Calculations on the (101) surface of RuBe3 in Pnma with r2SCAN meta-GGA yield a surface formation energy of 2.58 J/m².